Simulation summary

rhombohedral KPrS$_{2}$(10-14)/tetragonal Bi$_{2}$OS$_{2}$(001) interface
functional: r2SCAN+rVV10
work of separation per unit area: 0.432 J m⁻²
shortest distance across the interface: 3.20 Å
dipole potential step across the interface: -0.199 eV

monoclinic molybdenum ditelluride (001)/rhombohedral CaGa$_{2}$As$_{2}$(11-20) interface
functional: r2SCAN+rVV10
shortest distance across the interface: 3.12 Å
dipole potential step across the interface: 0.824 eV

tetragonal lead titanate (100)/rhombohedral SnSb$_{2}$Te$_{4}$(0001) interface
functional: r2SCAN+rVV10
work of separation per unit area: 0.395 J m⁻²
shortest distance across the interface: 3.20 Å
dipole potential step across the interface: 0.438 eV

F-43m InSb(110) on Im-3 CoSb3(110)
functional: r2SCAN+rVV10
shortest distance across the interface: 2.49 Å